Calculated properties

We ran a collision-limit estimate on ωB97M(2)//PBE0-D3(BJ) on the gas-phase reaction In(dmamp)3 → In(dmamp)2 + dmamp (dmamp: 1-dimethylamino-2-methyl-2-propoxo) (remark: not checked against measurements) and found that its log10 of an upper bound on the high-pressure rate constant in s⁻¹ at 200 °C is -17.6, its log10 of an upper bound on the high-pressure rate constant in s⁻¹ at 300 °C is -10.5 and its log10 of an upper bound on the high-pressure rate constant in s⁻¹ at 400 °C is -5.6. We ran a collision-limit estimate on ωB97M(2)//PBE0-D3(BJ) on the gas-phase reaction CdH2 → CdH + H (remark: not checked against measurements) and found that its log10 of an upper bound on the high-pressure rate constant in s⁻¹ at 200 °C is -16.4, its log10 of an upper bound on the high-pressure rate constant in s⁻¹ at 300 °C is -10.6 and its log10 of an upper bound on the high-pressure rate constant in s⁻¹ at 400 °C is -6.5. When the gas-phase reaction SiH3(SH) → SiH3 + SH is calculated with a collision-limit estimate on ωB97M(2)//PBE0-D3(BJ) (remark: not checked against measurements), the log10 of an upper bound on the high-pressure rate constant in s⁻¹ at 200 °C is -23.5, the log10 of an upper bound on the high-pressure rate constant in s⁻¹ at 300 °C is -16.4 and the log10 of an upper bound on the high-pressure rate constant in s⁻¹ at 400 °C is -11.4. We ran a collision-limit estimate on CCSD(T)//PBE0-D3(BJ) on the gas-phase reaction TiF4(OH2) → TiF4 + H2O (remark: not checked against measurements) and found that its log10 of an upper bound on the high-pressure rate constant in s⁻¹ at 200 °C is 10.6, its log10 of an upper bound on the high-pressure rate constant in s⁻¹ at 300 °C is 11.5 and its log10 of an upper bound on the high-pressure rate constant in s⁻¹ at 400 °C is 12.2. When the gas-phase reaction BH2(iPr) → BH2 + iPr is calculated with a collision-limit estimate on PBE0-D3(BJ) (remark: not checked against measurements), the log10 of an upper bound on the high-pressure rate constant in s⁻¹ at 200 °C is -24.9, the log10 of an upper bound on the high-pressure rate constant in s⁻¹ at 300 °C is -17.3 and the log10 of an upper bound on the high-pressure rate constant in s⁻¹ at 400 °C is -11.9. When the gas-phase reaction V(nPr)Cl3 → VCl3 + nPr is calculated with a collision-limit estimate on ωB97M-V//PBE0-D3(BJ) (remark: not checked against measurements; unsure, as CCSD(T) disagrees), the log10 of an upper bound on the high-pressure rate constant in s⁻¹ at 200 °C is 2.1, the log10 of an upper bound on the high-pressure rate constant in s⁻¹ at 300 °C is 5.2 and the log10 of an upper bound on the high-pressure rate constant in s⁻¹ at 400 °C is 7.3. When the gas-phase reaction V(NtBu)H3 → V(NtBu)H2 + H is calculated with a collision-limit estimate on PBE0-D3(BJ) (remark: not checked against measurements), the log10 of an upper bound on the high-pressure rate constant in s⁻¹ at 200 °C is -6.2, the log10 of an upper bound on the high-pressure rate constant in s⁻¹ at 300 °C is -2.1 and the log10 of an upper bound on the high-pressure rate constant in s⁻¹ at 400 °C is 0.8. We ran a collision-limit estimate on PBE0-D3(BJ) on the gas-phase reaction WEtF5 → WF5 + Et (remark: not checked against measurements) and found that its log10 of an upper bound on the high-pressure rate constant in s⁻¹ at 200 °C is -0.3, its log10 of an upper bound on the high-pressure rate constant in s⁻¹ at 300 °C is 3.3 and its log10 of an upper bound on the high-pressure rate constant in s⁻¹ at 400 °C is 5.8. We ran a collision-limit estimate on ωB97M-V//PBE0-D3(BJ) on the gas-phase reaction SiMe2(NMe2)2 → SiMe(NMe2)2 + Me (remark: not checked against measurements) and found that its log10 of an upper bound on the high-pressure rate constant in s⁻¹ at 200 °C is -24.4, its log10 of an upper bound on the high-pressure rate constant in s⁻¹ at 300 °C is -16.8 and its log10 of an upper bound on the high-pressure rate constant in s⁻¹ at 400 °C is -11.5. We ran a collision-limit estimate on ωB97M-V//PBE0-D3(BJ) on the gas-phase reaction Zr(iBu)(OMe)3 → Zr(OMe)3 + iBu (remark: not checked against measurements) and found that its log10 of an upper bound on the high-pressure rate constant in s⁻¹ at 200 °C is -11.2, its log10 of an upper bound on the high-pressure rate constant in s⁻¹ at 300 °C is -5.7 and its log10 of an upper bound on the high-pressure rate constant in s⁻¹ at 400 °C is -1.8. We ran a collision-limit estimate on r2SCAN-D4//PBE0-D3(BJ) on the gas-phase reaction Hf(OMe)3(OSiMe3) → Hf(OMe)3 + OSiMe3 (remark: not checked against measurements) and found that its log10 of an upper bound on the high-pressure rate constant in s⁻¹ at 200 °C is -38.6, its log10 of an upper bound on the high-pressure rate constant in s⁻¹ at 300 °C is -28.1 and its log10 of an upper bound on the high-pressure rate constant in s⁻¹ at 400 °C is -20.7. We ran a collision-limit estimate on ωB97M-V//PBE0-D3(BJ) on the gas-phase reaction Cr(C6H6)(CO)3 → Cr(CO)3 + C6H6 (remark: not checked against measurements; unsure, as CCSD(T) disagrees; a ground state's spin is unsure) and found that its log10 of an upper bound on the high-pressure rate constant in s⁻¹ at 200 °C is -7.7, its log10 of an upper bound on the high-pressure rate constant in s⁻¹ at 300 °C is -2.6 and its log10 of an upper bound on the high-pressure rate constant in s⁻¹ at 400 °C is 0.9. When the gas-phase reaction Pt(EtCp)Me3 → Pt(EtCp)Me2 + Me is calculated with a collision-limit estimate on ωB97M-V//PBE0-D3(BJ) (remark: not checked against measurements), the log10 of an upper bound on the high-pressure rate constant in s⁻¹ at 200 °C is -4.6, the log10 of an upper bound on the high-pressure rate constant in s⁻¹ at 300 °C is -0.5 and the log10 of an upper bound on the high-pressure rate constant in s⁻¹ at 400 °C is 2.4. We ran a collision-limit estimate on ωB97M-V//PBE0-D3(BJ) on the gas-phase reaction IrCp(CO)(thf) → IrCp(thf) + CO (thf: tetrahydrofuran) (remark: not checked against measurements) and found that its log10 of an upper bound on the high-pressure rate constant in s⁻¹ at 200 °C is -9.5, its log10 of an upper bound on the high-pressure rate constant in s⁻¹ at 300 °C is -4.6 and its log10 of an upper bound on the high-pressure rate constant in s⁻¹ at 400 °C is -1.1. When the gas-phase reaction Pt(PMe3)3 → Pt(PMe3)2 + PMe3 is calculated with a collision-limit estimate on ωB97M-V//PBE0-D3(BJ) (remark: not checked against measurements), the log10 of an upper bound on the high-pressure rate constant in s⁻¹ at 200 °C is 6.9, the log10 of an upper bound on the high-pressure rate constant in s⁻¹ at 300 °C is 8.9 and the log10 of an upper bound on the high-pressure rate constant in s⁻¹ at 400 °C is 10.3. When the gas-phase reaction TeMe(NHMe) → TeMe + NHMe is calculated with a collision-limit estimate on PBE0-D3(BJ) (remark: not checked against measurements; spin-orbit coupling is treated only roughly), the log10 of an upper bound on the high-pressure rate constant in s⁻¹ at 200 °C is -2.3, the log10 of an upper bound on the high-pressure rate constant in s⁻¹ at 300 °C is 1.3 and the log10 of an upper bound on the high-pressure rate constant in s⁻¹ at 400 °C is 3.7.